First-principles data

amorphous-phase La2Si2O7, reaction La-O + H2 → La-H + H-O of one molecule with one La-O bond, at one representative 2.43 Å La–O bond, attacked La coordinated by 8 O, leaving O by 1 Si and 2 La at 108° and 157° to that bond; PBE0-D3(BJ) on r2SCAN+rVV10 geometries (remark: a learned potential made the glass); calculated E_g (Γ point, unreacted cell without the molecule) 6.59 eV; calculated reactant-state energy gap of the cell at the Gamma point (molecule alongside) 6.65 eV
amorphous GeSe2, reaction Ge-Se + NH3 → Ge-NH2 + H-Se of one molecule with one Ge-Se bond, at one 2.38 Å bond picked as typical, with the attacked Ge bonded to 4 Se, and the leaving Se to 2 Ge at an angle of 80° to the bond; PBE0-D3(BJ) on r2SCAN+rVV10 geometries (remark: a learned potential made the glass; a higher saddle may lie on the way); calculated transition-state band gap at Γ 2.40 eV
amorphous-phase In2O3, reaction In-O + CH3OH → In-OCH3 + H-O of one molecule with one In-O bond, bond selected as typical, In–O distance 2.05 Å, first shell of 6 O for the attacked In and 3 In for the leaving O, In–O–In angles involving the bond 102°, 130°; r2SCAN+rVV10 (remark: a learned potential made the glass; the molecule falls apart with no barrier; the attacked bond doesn't fully break); calculated cell bandgap at the Γ point after the reaction 0.93 eV
amorphous-phase GeSe, reaction Ge-Se + HCl → Ge-Cl + H-Se of one molecule with one Ge-Se bond, at one 2.48 Å bond picked for a low product, with the attacked Ge bonded to 2 Se and 2 Ge, and the leaving Se to 2 Ge at an angle of 86° to the bond; PBE0-D3(BJ) on r2SCAN+rVV10 geometries (remark: a learned potential made the glass; the molecule splits at another bond first); calculated cell bandgap at the Γ point after the reaction 1.93 eV
amorphous-phase Zn2SiO4, reaction Si-O + HCl → Si-Cl + H-O of one molecule with one Si-O bond, for cleavage of an individual 1.63 Å Si–O bond chosen for a low-lying transition state, target Si bearing 4 O, departing O shared by 1 Si and 2 Zn at 98° and 110° to that bond; r2SCAN+rVV10 (remark: a learned potential made the glass); calculated E_g (Γ point, unreacted cell without the molecule) 2.72 eV